DFT results

[rev-vdW-DF2] AgK3Te (space group P6_3/m, No. 176): theoretical band gap = 0.0 eV
[DFT-PBEsol] Ba2MgB2O6 (space group R-3m): theoretical band gap = 4.8 eV
[HSE06+D3] SnHfS4 (space group P3m1, No. 156), +4.5% uniaxial strain along [1-100]: theoretical band gap = 1.9 eV
[DFT-HSE06] AlIn5Sb6 (space group R3, No. 146): theoretical band gap = 0.6 eV